DFT results

PBEsol run on ordered Mg₀.₅Cd₀.₂₅Zn₀.₂₅Te (space group No. 38) finished: E_f = -0.6 eV atom⁻¹
PBEsol run on Hg3In3As2PSe3 (space group Cm), +4.5% biaxial strain in the (010) plane, other dimensions held finished: lowest optical phonon frequency at Γ (imaginary shown as negative) = 29.01 cm⁻¹
HSE06 run on beta-Ca₃N₂ finished: calculated VBM–CBM gap = 1.7 eV; vs experimental value: Ca3N2 (α, anti-bixbyite, Ia-3): band gap = 1.55 eV
PBEsol run on K₂O₆TeTi (space group No. 225) finished: E_f = -2.0 eV atom⁻¹
MS0 run on HfO₃Sn (space group No. 160), initial space group R3m finished: E_f = -2.7 eV atom⁻¹
rev-vdW-DF2 run on Br₆CsV (space group No. 12) (remark: without LO-TO splitting) finished: highest optical phonon frequency at Γ = 219 cm⁻¹
PBEsol run on CSi5 (space group I-4m2) finished: volume per atom = 16 Å3/atom
LDA run on AgCu₃Rh (space group No. 10) (remark: doubtful: it includes the strain energy of another functional's geometry) finished: energy of mixing ΔE_mix (reference states: Rh₂Cu₃ and Ag₂Cu₃, both in space group R3̄m) = 92.52 meV/atom
HSE06 run on Ag₃In₂ScTe₆ (space group No. 5) finished: calculated VBM–CBM gap = 1.3 eV
evGW0@PBEsol run on PbBr3 (space group C2/m), +3.38% shear strain between [100] and [010] finished: calculated smallest direct gap = 3.635 eV
HSE06 run on Pt2Pd3 (space group I4/mmm), +1.5% biaxial strain in the (110) plane finished: lowest optical phonon frequency at Γ (imaginary shown as negative) = 57.14 cm⁻¹
HSE06 run on B₂CaCu₃ (space group No. 191) finished: calculated VBM–CBM gap = 0.0 eV